r²SCAN+rVV10 with HSE06 band edges gives an interstitial H atom in AgCd2InS4 in I-42m (in the growth that favours it most) (remark: further charges may be stable) a formation energy with Fermi level in mid gap of 1.07 eV.
r²SCAN+rVV10 with HSE06 band edges predicts that Se vacancy in Hg2P2Se6 in C2/c (site 8f at 0.21 0.11 0.16, in the growth that favours it most) has a formation energy with Fermi level in mid gap of 0.36 eV.